Calculated properties

Within PBE0-D3(BJ) on r²SCAN+rVV10 geometries, the reaction Ge-Se + HCl → Ge-Cl + H-Se of one molecule with one Ge-Se bond in amorphous GeSe (at one 2.41 Å bond picked for a low transition state, with the attacked Ge bonded to 1 Se and 3 Ge, and the leaving Se to 2 Ge at an angle of 113° to the bond) (remark: not checked against measurements; a learned potential made the glass) is found to have a pre-reactive complex energy relative to the separated reactants (free molecule and empty glass) of -0.61 eV.